Calculated properties

Compound  Space group  System  Method  Result
cubic vanadium (V)  Im-3m  ε = +1.5% along [001], all other strain components zero  GGA-PBEsol  product of resistivity and electron mean free path in the ab plane 3.412 10⁻¹⁶ Ω m²; out-of-plane (c-axis) ρλ product 3.467 10⁻¹⁶ Ω m²; E(ε) − E(0) 2.354 meV atom⁻¹; uniaxial stress (tension positive) 3.937 GPa
tetragonal ordered Mg$_{0.5}$Zn$_{0.5}$Te  P-4m2  -0.5% (001) biaxial strain  GGA-PBEsol  CBM effective mass 0.13 m0
orthorhombic PdLi$_{2}$O$_{2}$  Immm  -  GGA-PBEsol  theoretical minimum direct energy gap 1.744 eV
PtAg2  P-3m1  on the lattice of PtCu2  LDA  theoretical band-gap energy 0.00 eV